First-principles data

the trigonal Y3Zr2N4 (01-13) surface (space group P-3m1) was studied in r²SCAN, where its specific surface energy equals 1.23 J m⁻².